| Formula | Space group | Method | Voigt–Reuss–Hill shear modulus [GPa] | VRH Young's modulus [GPa] | C11 [GPa] | C12 [GPa] | C13 [GPa] | C33 [GPa] |
|---|---|---|---|---|---|---|---|---|
| Cu6AuAl | P-6m2 | PET-OMAD-S (machine-learned potential) | 45.78 | 124.4 | 213.0 | 127.2 | 99.76 | 240.0 |